{"compound": "rhombohedral ErTe₂Tl", "space_group": "R-3m", "method": "r2SCAN+rVV10", "energy of formation [eV per atom]": -1.2}
{"compound": "N3O5F", "space_group": "P1", "method": "r2SCAN+D4", "energy of formation [eV per atom]": -0.3}
{"compound": "orthorhombic CaCl₆Ra₂", "space_group": "Immm", "method": "r2SCAN+rVV10", "net moment [μB per atom]": 0.0}
{"compound": "tetragonal As₂Co₂K", "space_group": "I4/mmm", "method": "PBEsol", "resistivity at 300 K of a square wire 8 nm wide [μΩ cm]": 32.0}
{"compound": "monoclinic CI₂OZr₂", "space_group": "P2/c", "method": "HSE06", "theoretical least direct gap [eV]": 2.12}
{"compound": "Cu3Au-type MnZn₃", "method": "r2SCAN", "width of the hyperbolic range of photon energy [eV]": 0.00, "chroma C*": 1, "lightness L*": 82, "redness a*": 1, "yellowness b*": 1, "least plasma energy over polarisations [eV]": 4.14}
{"compound": "tetragonal BaPb₃Pd", "space_group": "I4mm", "method": "r2SCAN", "resistivity at 300 K [μΩ cm]": 29}
{"compound": "LiTcGa2", "space_group": "I4/mmm", "method": "r2SCAN", "volume [Å³ per atom]": 13}
{"compound": "monoclinic BiNa₃O₄", "space_group": "P2/c", "method": "r2SCAN", "density [g/cm³]": 5.48, "energy above competing phases [meV/atom]": -74, "cohesive energy [eV/atom]": 3.64}
{"compound": "tetragonal ILaO", "space_group": "P4/nmm", "method": "r2SCAN+rVV10", "remark": "without LO-TO splitting", "top optical phonon [cm⁻¹]": 460}
{"compound": "hexagonal MgRh₄Y", "space_group": "P6₃mc", "method": "PBEsol", "net moment [μB per atom]": 0.0}
{"compound": "hexagonal Al₃C₃Y", "space_group": "P6₃/mmc", "method": "r2SCAN", "theoretical least direct gap [eV]": 1.23}